Calculated properties

According to r2SCAN+rVV10, a Cl atom (in Cl3Si; bonded to Si, and to Zr of the surface; Cl-Si 2.13 Å, Cl-surface Zr 3.11 Å) of the adsorbed product of the step SiCl3* → SiCl2* + Cl* (earlier: Si2Cl6 dissociates at its bond to SiCl3; SiCl3 = trichlorosilyl) on pristine monoclinic ZrO₂(1̄11) (coverage 0.75 per nm²) (remark: the product may have lower forms) has a height above the adsorbate-free surface's top heavy atom of 2.1 Å. At the r2SCAN+rVV10 level, an F atom (bonded to C; F-C 1.31 Å; one of 2 alike) of intact adsorbed hexafluorobutadiene on bare MgO(100) surface (coverage 0.71 per nm²) (remark: at best metastable, as a reacted form is lower) shows a height above the adsorbate-free surface's top heavy atom of 5.4 Å. At the r2SCAN+rVV10 level, a C atom (in C4F4; bonded to F and 2 C; C-F 1.35 Å, C-C 1.35 to 1.45 Å) of reacted hexafluorobutadiene (split into 2 × F (on Al) and C4F4 (on Al)) on clean Al(111) surface (coverage 0.91 per nm²) (remark: other products may be lower) shows a height above the adsorbate-free surface's top heavy atom of 2.4 Å. According to r2SCAN+rVV10, a Xe atom (no bond to the surface) of reacted XeF2 (split into Xe (with no bond to the surface) and 2 × F (on Hf)) on hydroxylated (1̄11) surface of monoclinic HfO₂ (2.3 terminal OH/nm², 2.3 bridging OH/nm², 2.3 H₂O/nm²) (coverage 0.76 per nm²) (remark: other products may be lower) has a height above the adsorbate-free surface's top heavy atom of 1.6 Å.